Computed values

a-InGaZnO (In:Ga:Zn = 2:2:1), O atom (bonded to 2 In, 1 Ga and 1 Zn at 1.84 to 2.60 Å), no defects, quench #3; r2SCAN with semicore states (remark: such values missed their lab check; a learned potential made the glass); nuclear quadrupole coupling constant C_Q of ¹⁷O -3.99 MHz
wurtzite aluminum nitride, Si-Mg pair (SiAl–MgAl), global-minimum configuration found for each charge state; HSEsol (remark: not checked against measurements); lowest principal value of the elastic dipole tensor for q = +1, EF = E_VBM (positive = expansive) 0.3 eV; P2 (principal elastic dipole components ordered P1 ≤ P2 ≤ P3, positive = expansive), q = +1, EF = E_VBM 1.8 eV; largest principal elastic dipole component, q = +1, Fermi level referenced to and set at the VBM (positive sign for lattice dilation) 4.1 eV
zinc-blende gallium arsenide, Zn on the Ga site (ZnGa), net charge -1 per defect, number density 1 x 10^20/cm^3, scattering by free charge carriers excluded; PBEsol (partly with r2SCAN force constants) + T-matrix and Boltzmann transport (remark: the same calculation in r2SCAN missed its lab check on dopants that give free carriers; the change in the bonds probably reaches beyond the atoms calculated); average phonon-defect scattering rate at 0.5 THz due to the mass difference only 5.3e-05 ns⁻¹; average phonon-defect scattering rate at 1 THz due to the mass difference only 0.0011 ns⁻¹; average phonon-defect scattering rate at 1.5 THz due to the mass difference only 0.011 ns⁻¹; average phonon-defect scattering rate at 2 THz due to the mass difference only 0.092 ns⁻¹; average phonon-defect scattering rate at 3 THz due to the mass difference only 0.20 ns⁻¹; average phonon-defect scattering rate at 4 THz due to the mass difference only 0.033 ns⁻¹
InGaZnO4 in the amorphous state, O atom (neighbours Ga at 1.89 Å (which has 4 O), Ga at 1.92 Å (4 O), In at 2.20 Å (5 O), Zn at 2.20 Å (5 O); 2.54 Å from the defect) at an O vacancy (charge +2; the missing O was bonded to 3 In and 1 Ga; nearest metals Ga at 2.2 Å, In at 2.2 Å, In at 2.3 Å, In at 2.6 Å and Ga at 3.4 Å), 1 eV broadening, energies calibrated against the measured ZnO peak; r2SCAN with half a core hole (remark: such values missed their lab check; a learned potential made the glass); oxygen K-edge XAS onset (0.25 Mb cross-section threshold) 532.30 eV; O K-edge XAS centroid (528–548 eV) 539.06 eV; position of the 1st of 3 absorption peaks at the O K edge 534.8 eV; O K-edge XAS peak position (peak 2 of 3) 536.5 eV; O K-edge XAS peak energy E_peak (3rd of 3) 544.8 eV
a free-standing (101) film of 8 cation layers cut from polar orthorhombic (Pca21) ZrO2, polar axis c, with 3 H2O taken up on each face per 37 Å² cell; r2SCAN on r2SCAN+rVV10 geometries (remark: the same calculation in r2SCAN+rVV10 missed its lab check; includes the effect of the field from its faces' net charge; it may have no barrier to the lower form; only metastable); total-energy change on adsorption per H2O added to the pristine slab (negative if stabilizing) -1.435 eV
rutile tin dioxide, native O interstitial (O_i), spin-1/2 center with charge +1 and roughly C1 symmetry; HSE06; combined contribution of all oxygen atoms to the net spin magnetisation 1.00 electrons; combined contribution of all tin atoms to the net spin magnetisation 0.00 electrons
gas-phase ion-pair formation e⁻ + BCl2(dmae) → BCl(dmae)⁺ + Cl⁻ + e⁻, dmae: 2-dimethylaminoethoxo; B2GP-PLYP-D3(BJ)//ωB97X-D3(BJ) (remark: not checked against measurements); thermochemical onset at 0 K 5.80 eV
silver (Fm-3m), free-standing (100) slab, 0.41 nm thick,, 2 atomic layers thick, [001] transport direction, T = 300 K; r²SCAN (remark: not checked against measurements); width-normalised Sharvin conductance GSh/W 5.33 G₀/nm; G_ballistic/A 1.01 ×10¹⁵ S/m²; area-normalized ballistic conductance relative to bulk 1.18; fraction of bulk conductivity at the same constant scattering time 1.08
isolated neutral Mo–Pb atom pair, lowest-lying state found, measured from the free-atom dissociation limit; scalar-relativistic CCSD(T) (remark: not checked against measurements; lacks spin-orbit coupling, which matters here); E_int at R = 1.1 Å 191.5 eV; E_int at R = 1.2 Å 127.6 eV; E_int at R = 1.3 Å 85.98 eV; E_int at R = 1.4 Å 58.30 eV; E_int at R = 1.5 Å 39.29 eV; E_int at R = 1.6 Å 26.18 eV
amorphous WO3 with 4.1 OH per nm² (a model of tungsten's native oxide), aniline adsorbed, 1.46 nm² cell, gas at 10 Pa; transition-state theory on optB88-vdW//r2SCAN+rVV10 (remark: not checked against measurements; one patch of a glass that a learned potential made); log10 of the fractional coverage of physisorbed or chemisorbed intact molecules in equilibrium with the gas at 250 °C, not counting reactions -2.9
a 5-layer stack of MoS2 in AbA CaC AcA CbC BcB stacking, sites lettered from the bottom, anions in capitals; HSE06-D3(BJ) on r2SCAN+rVV10 geometries (remark: not checked against measurements); electrostatic potential difference (vacuum above minus vacuum below) -1.2 mV; 2D sheet polarization normal to the plane (positive toward the top) -0.011 pC/m
a-SiO2 surface model carrying 1.4 free OH per square nanometre, one impact of a neutral 15 eV Ar atom, incident along the normal, aimed at a point 0.1 Å from the middle of the widest gap between the top atoms, on a line that passes 0.78 Å from O 3.4 Å below the top and 1.48 Å from Si 3.7 Å below the top, slab at 0 K; RPBE molecular dynamics (remark: not checked against measurements; one trajectory, not a mean; a learned potential made the glass); number of substrate bonds left broken 0.00
amorphous indium-gallium oxide (3:1 In:Ga), In atom (bonded to 6 O; 2.21 Å from the defect) at an O vacancy (charge +2; the missing O was bonded to 4 In and 1 Ga; nearest metals Ga at 2.2 Å, In at 2.2 Å, In at 2.4 Å, In at 2.5 Å and In at 2.6 Å); LAK on r2SCAN geometries (remark: such values missed their lab check, which had only other elements; a learned potential made the glass; includes a lasting rearrangement of the glass); ¹¹⁵In quadrupole coupling C_Q (eQV_zz/h) -225 MHz
monoclinic (P21/c) ZrO2 with N on 1.56% of the anion sites and F on 1.56% of the anion sites, Zr32O62NF supercell, zero stress; r2SCAN+rVV10 (remark: not checked against measurements); computed electronic band gap (counting any defect levels) 3.91 eV
polar orthorhombic (Pca21) HfO2 with Gd on 3.12% of the cation sites and Ta on 3.12% of the cation sites, stress-free, one quasi-random Hf30GdTaO64 cell; r2SCAN+rVV10; average AIM (Bader) charge of Gd 2.21 e; average AIM (Bader) charge of Hf 2.73 e; average AIM (Bader) charge of Ta 3.04 e; average AIM (Bader) charge of O -1.36 e
isolated neutral Y–Zr atom pair, pair potential normalized to the Coulomb repulsion of the bare nuclei, lowest electronic state obtained; scalar-relativistic r2SCAN (remark: not checked against measurements); screening function at an interatomic distance of 0.7 Å 0.0241; screening function at an interatomic distance of 0.8 Å 0.0173; screening function at an interatomic distance of 0.9 Å 0.0125; screening function at an interatomic distance of 1 Å 0.00895
NEt3 adsorbed on Si(100)-(2×1), with one OH and one H on each dimer, and every OH on the same side of the row, coverage 0.85 per nm², intact; r2SCAN+rVV10; shortest O-H···N hydrogen bond length, from surface H to acceptor N 1.52 angstrom; maximum change in C–N bond length upon adsorption 0.016 angstrom; maximum change in C–H bond length upon adsorption -0.015 angstrom
gas-phase dissociative ionization e⁻ + GaCl3(NMe3) → GaCl2(NMe3) + Cl⁺ + 2 e⁻; PBE0-D3(BJ)//ωB97X-D3(BJ) (remark: not checked against measurements); thermochemical onset at 0 K 17.45 eV
bare CoSi2(111), ending in a Si-Co-Si trilayer, surface Co atom (bonded to 7 Si, and to Zn of the adsorbate; 0.6 Å below the adsorbate-free surface's top heavy atom) beside reacted ZnMe2 (split into CH3Zn (on Co) and CH3 (on Si)), coverage 0.91 per nm²; r2SCAN ΔSCF on r2SCAN+rVV10 geometries (remark: its lab check passed, but had no case like this; its calibration, in a metal, may not carry over; other products may be lower); EB(Co 2p3/2) (EF = 0, calibrated to one experimental line) 778.40 eV
an isolated pair of neutral Si and Rh atoms, lowest electronic state found, relative to the separate atoms; scalar-relativistic r2SCAN (remark: not checked against measurements); E_int at R = 1.8 Å -3.255 eV; E_int at R = 2 Å -4.134 eV
gas-phase oxidative addition Ru(cymene) + NH3 → RuH(cymene)(NH2), cymene: p-cymene; r2SCAN-D4//ωB97X-D3(BJ) (ωB97X-V for some structures) (remark: the same calculation in ωB97M-V missed its lab check on activation energies); enthalpy barrier at 298 K with respect to the free reactants on the triplet potential energy surface -30.7 kJ/mol
hydrogen-free a-SiOC containing 9 at.% carbon (Si42C10O64 cell), one Ar atom; transition-state theory on r2SCAN on r2SCAN+rVV10 geometries (remark: not checked against measurements; the glass is a bond-switching model; uncertain by an order of magnitude or more; a real film may be far more permeable; in some cells the top is approximate, as no saddle converged); log₁₀[P/(mol m⁻¹ s⁻¹ Pa⁻¹)] for the dilute gas at 200 °C, 5-cell median -26.2; log₁₀[P/(mol m⁻¹ s⁻¹ Pa⁻¹)] for the dilute gas at 400 °C, 5-cell median -22.6; log₁₀[P/(mol m⁻¹ s⁻¹ Pa⁻¹)] for the dilute gas at 900 °C, 5-cell median -18.9
the gas-phase reaction Sn(dmamp)2 → Sn(dmamp) + dmamp, dmamp: 1-dimethylamino-2-methyl-2-propoxo; r2SCAN-D4//PBE0-D3(BJ) (remark: not checked against measurements); enthalpy of bond dissociation at 298 K 350.9 kJ/mol
bare Mo(110), surface Mo atom (bonded to 10 Mo, and to 3 C and Pt of the adsorbate; 0.2 Å above the adsorbate-free surface's top heavy atom) beside the adsorbed product of the step Pt(MeCp)Me3 → Pt(MeCp)Me2* + Me*, coverage 0.89 per nm²; PBEsol ΔSCF on r2SCAN+rVV10 geometries (remark: its lab check passed, but had no case like this; the product may have lower forms); EB(Mo 3d5/2) (EF = 0, calibrated to one experimental line) 228.16 eV; Mo 3d5/2 binding energy shift relative to the substrate peak 0.27 eV